Computed values

With PET-MAD corrected by r2SCAN, we obtain for LaIrB (P21/c) (temperature: 1200) a thermal expansion anisotropy (α_max − α_min along the cell axes) from 300 K to 1200 K in MD with a DFT-corrected potential of 10.5 ppm/K.